First-principles data

## 1T-NbS2 [P-3m1], Se substituting for S, 1 in 18
rVV10 results
substitution energy E_sub: 0.57 eV

## TaMoN (tantalum molybdenum nitride) [P4/nmm], manganese at the tantalum position, 1 in 8
SevenNet-l3i5 (machine-learned potential) results
substitution energy E_sub: 2.35 eV

## MgHfPd2 intermetallic [Fm-3m], titanium at the hafnium position, 1 in 8
PBEsol results
substitution energy E_sub: 0.41 eV

## VGa2Al8 [P-1], Tl substituting for Ga, 1 in 6
PBEsol results
substitution energy E_sub: 1.19 eV